First-principles data

hydroxylated monoclinic ZrO2 (001) facet with 7.5 μ-OH groups per nm², adsorbed product of the step O-H* + Ta(NMe2)5 → O-Ta(NMe2)4* + HNMe2, coverage 0.93 per nm² | r²SCAN on r²SCAN+rVV10 geometries (remark: the product may have lower forms) | ΔVL on adsorption with respect to the adsorbate-free substrate -0.71 eV
OSiMe3- and OH-terminated amorphous SiO2 (2.1 and 2.1 per nm², respectively), reacted 3-hexyne (turned into C7H13 (with CH3 from the slab, on Si)), coverage 0.69 per nm² | r²SCAN on r²SCAN+rVV10 geometries (remark: one small patch, and a learned potential made the glass; the surface is metastable, as it has a lower form; other products may be lower) | ΔVL on adsorption with respect to the adsorbate-free substrate 0.00 eV
(OH + H)/Si(100)-(2×1) (one pair per dimer, all OH on one side of the row), intact adsorbed Ti(OMe)4, coverage 0.85 per nm² | r²SCAN on r²SCAN+rVV10 geometries (remark: the surface is metastable, as it has a lower form; at best metastable, as a reacted form is lower) | ΔVL on adsorption with respect to the adsorbate-free substrate -0.28 eV
hydroxylated wurtzite ZnO(10-10) with 3.0 terminal OH, 3.0 bridging OH and 3.0 H2O per nm², adsorbed product of the step O-H* + Zr(NMe2)4 → O-Zr(NMe2)3* + HNMe2, coverage 0.75 per nm² | r²SCAN on r²SCAN+rVV10 geometries (remark: the product may have lower forms) | ΔVL on adsorption with respect to the adsorbate-free substrate 0.01 eV
AlN(0001), with OH on three in four of the top Al atoms and H2O on the rest, intact adsorbed AlCl3, coverage 1.00 per nm² | r²SCAN on r²SCAN+rVV10 geometries (remark: the slab has an unscreened polarization field; the surface is metastable, as it has a lower form; a bond of the surface opens) | ΔVL on adsorption with respect to the adsorbate-free substrate 1.86 eV
bare Cu2O(111), reacted SiH3(NiPr2) (split into C6H16NSi (on Cu and O) and H (on Cu)), coverage 0.81 per nm² | r²SCAN on r²SCAN+rVV10 geometries (remark: another termination may be more stable; the surface is metastable, as it has a lower form; includes a rearrangement of the slab; other products may be lower) | ΔVL on adsorption with respect to the adsorbate-free substrate -1.19 eV
NH2/NH-terminated β-Si3N4(0001) with 6.0 NH2 nm⁻² and 6.0 NH nm⁻², adsorbed product of the step N-W(NtBu)2(NMe2)* + NH3 → N-W(NtBu)2(NH2)* + HNMe2 (earlier: W(NtBu)2(NMe2)2 binds at N-H and loses NMe2 as HNMe2), coverage 0.67 per nm² | r²SCAN on r²SCAN+rVV10 geometries (remark: the product may have lower forms) | ΔVL on adsorption with respect to the adsorbate-free substrate 0.09 eV
a-Ta2O5 (4.7 OH/nm²), adsorbed product of the step O-H* + ZrCp(NMe2)3 → O-Zr(C5H5)(NMe2)2* + HNMe2, coverage 0.79 per nm² | r²SCAN on r²SCAN+rVV10 geometries (remark: one small patch, and a learned potential made the glass; the surface is metastable, as it has a lower form; the product may have lower forms) | ΔVL on adsorption with respect to the adsorbate-free substrate -0.47 eV